{"formula": "unsupported 4-cation-layer ZrO2 (110) slab cleaved from the centrosymmetric orthorhombic Pbcn phase", "case": "orientation given for a 5.0 × 5.6 × 5.2 Å bulk cell, each surface carrying 2 adsorbed H2O per 39 Å²", "xc": "r²SCAN on r²SCAN+rVV10 geometries", "remark": "the same calculation in r2SCAN+rVV10 missed its lab check; the Pbcn crystal isn't quite a minimum; it may have no barrier to the lower form; only metastable", "surface formation energy (mean of both faces, relative to the crystal and free H2O at 0 K) [J/m²]": -0.01, "reaction energy per H2O taken up by the bare film (negative if exothermic) [eV]": -1.824}
{"formula": "amorphous Al2O3 with 7.2 OH per nm²", "case": "reaction O-H* + Hf(NMe2)4 → O-Hf(NMe2)3* + HNMe2 (Hf(NMe2)4 = tetrakis(dimethylamido)hafnium) at a full inhibitor layer of butylphosphonic acid (bound by BuPO3H2 + OH* → PC4H10O3* + H2O; 5.4 per nm²), 1.11 nm² cell", "xc": "optB88-vdW//r²SCAN+rVV10", "remark": "not checked against measurements; from a constrained structure, not a true saddle; one patch of a glass that a learned potential made; the reference layer relaxed to a lower form; the slab has a lower form", "TS energy relative to separated reactants [eV]": 14.09, "surface reaction barrier starting from the adsorbed state [eV]": 15.03}